dangling bond on twofold Hf-coordinated O with H added near the interface between amorphous HfO2 and a WSe2 monolayer, 1.0 Å deep in a-HfO2, measured from interface 2 by HISS (remark: one site in one model; shallow levels aren't counted; a lower structure may be missing) -> stable charge state q for all Fermi levels in the gap of the WSe2 monolayer 0.00 e